First-principles data

Compound, Space group, Functional, Result
Tl5TaSe6, "C2/m, no. 12", r²SCAN+rVV10, average interband contribution to Im(ε) in the 800–2500 nm range 12
ScZr2Au, "P4mm, no. 99", r2SCAN meta-GGA, ρλ product along the least favorable axis 22.1 ×10⁻¹⁶ Ω m²; spin polarisation of the current -16 %
MoCr2Ga, "P42/mmc, no. 131", HSE06 hybrid DFT, computed energy gap 0.00 eV
Th2AuSi3, "P-6m2, no. 187", r2SCAN meta-GGA, mean Bader basin volume V_Bader of Th 22.5 Å³; mean Bader basin volume V_Bader of Au 25.3 Å³; mean Bader basin volume V_Bader of Si 19.2 Å³